Q: What does DFT-PBEsol give for Li4NbO4 (#87) (+1% biaxial strain in the (001) plane)?
A: The volume is 10.7 Å³ per atom.

Task: estimate the DFT-PBEsol result for Sn2S3Se (Ima2) (-1% biaxial strain in the (001) plane).
Answer: volume 23.6 Å³ per atom